Simulation summary

Fe₂NiO₃, (001) surface slab, about 13 Å thick, with Co for the outermost Fe | PBE (remark: doubtful) | work function Φ 3.69 eV
SrIn₂Al₂ (100) surface (space group Imm2, no. 44), 4.7 Å film | r2SCAN+rVV10 | work function Φ 3.97 eV
Cs₃P₂Cl₉ (space group P3̄m1, no. 164), Vac_P⁰ defect, 28-atom cell | r2SCAN (remark: doubtful: the moment doesn't fit the electron count, so bands are partly filled on this k-mesh) | total magnetization of the cell 0.855 μB | maximum atom-resolved spin moment 0.239 μB
KRb₂Au₃Sb₂ (space group R3̄m, no. 166) | PBEsol (remark: doubtful) | average ε∞ 9.630 | direction-averaged n(0) 3.103
In₃Al₃As₂Sb₄ (space group Cm, no. 8) | PET-OMat-S (machine-learned potential) | volume 30.9 Å³/atom
α-Sr2CrO4 (space group I4/mmm), (001) surface, 12.7 Å film | r2SCAN | net spin moment 0.29 μB per atom
ordered Ge₁.₅Si₁.₅N₄ (space group Pm, no. 6), Vac_Si⁰ defect (site 3 of 3), 28-atom cell | r2SCAN (remark: doubtful) | maximum atom-resolved spin moment 0.676 μB
MoSiC₂ (space group P3m1, no. 156), Nb_Mo defect, 5.56% Nb | PBE | N(E) within ~0.4 eV of EF 0.336 states/eV per atom
chalcopyrite CdGeAs₂, Sn_Ge defect, 1 in 8 | PBEsol | substitutional energy -0.06 eV
Si3C2Ge (space group Imm2), (100) surface, 9.6 Å film | PBEsol | theoretical Eg^dir 0.632 eV
Pb₂CGe (112̄0) surface (space group R3m, no. 160), 4.9 Å film | r2SCAN+SOC (remark: doubtful) | N(E) within ~0.2 eV of EF 0.393 states/eV per atom
SnHgSe2 (space group Cm), sheet, 2 layers | PBE+D3(BJ) (remark: doubtful) | ionization energy 5.42 eV
hcp Re (space group P63/mmc), (11-20) surface, 12.4 Å film | PBEsol | N(E) within ~0.2 eV of EF 0.846 states/eV per atom
NbWSi₄ (010) surface (space group Cmmm, no. 65), 12.1 Å film | PBE | theoretical energy gap 0.00 eV
CaSnF₂I₂ (space group P4mm, no. 99), nanosheet, 1 layer | rev-vdW-DF2 | average nearest-neighbour interatomic distance 2.708 Å | thickness between the outermost atoms 6.035 Å | lattice constant a 4.043 Å
ordered Ga₀.₂₅Al₀.₇₅N (space group Cm, no. 8), Cd_Ga defect (site 1 of 2), 1 in 4 | LAK | total magnetization of the cell 1 μB | maximum atom-resolved spin moment 0.245 μB